Computed values

Compound; System; Method; Remark; Segregation energy relative to the same defect in bulk CoSi (negative = favourable) [eV]
diffusion of the Co vacancy along the coincidence interface of B20 CoSi(001) with TiN(001); matched at 4:9 surface cells, rotated by 0°, TiN strained by -2.4% and -2.4%; RPBE; "the same calculation in r2SCAN missed its lab check; an idealized interface; not relaxed in its magnetic state; the interface was relaxed in a higher electronic state"; -0.10